Simulation summary

Sb-for-Si substitution near the SiO₂/Si₃N₄ interface, site with 1 N and 3 O neighbors in amorphous SiO₂, 1.3 Å away from interface 2 / r2SCAN (remark: one site in one model; one charge is only metastable; the same calculation in HSE06 missed its lab check) / +1/0 CTL referenced to the VBM of amorphous Si₃N₄ -0.42 eV